First-principles data

Calculations on TiMg4Ge3O12 [R3] with HSE06 yield a calculated band gap of 5.23 eV.

Calculations on AlRbTe2O8 [C2/m] with DD-r2SCANH with spin-orbit coupling yield a calculated band gap of 5.58 eV.